{"formula": "clean TiN(100) slab", "case": "Ti atom (bonded to 4 F, and to N of the surface) of intact adsorbed TiF4, adsorption density 0.86 nm⁻²", "xc": "RPBE ΔSCF on r²SCAN+rVV10 geometries", "remark": "its lab check passed, but had no case like this; less sure for a transition metal in a compound", "Ti 2p3/2 chemical shift referenced to the substrate's own Ti 2p3/2 line [eV]": 0.65}
{"formula": "bare TiO₂ anatase (101) surface", "case": "surface Ti atom (bonded to 5 O, and to O of the adsorbate; 0.7 Å below the adsorbate-free surface's top heavy atom) beside intact adsorbed CF3COOH, adsorption density 0.86 nm⁻²", "xc": "HSE06 ΔSCF on r²SCAN+rVV10 geometries", "remark": "its lab check passed, but had no case like this; less sure for a transition metal in a compound", "Ti 2p3/2 chemical shift referenced to the substrate's own Ti 2p3/2 line [eV]": 0.10}
{"formula": "bare (001) surface of C54-TiSi₂", "case": "surface Ti atom (bonded to 8 Si, and to F of the adsorbate; 0.1 Å above the adsorbate-free surface's top heavy atom; one of 2 alike) beside intact adsorbed TiF4, adsorption density 0.64 nm⁻²", "xc": "RPBE ΔSCF on r²SCAN+rVV10 geometries", "remark": "its lab check passed, but had no case like this; the thin slab distorts; the surface is metastable, as it has a lower form", "Ti 2p3/2 chemical shift referenced to the substrate's own Ti 2p3/2 line [eV]": 0.86}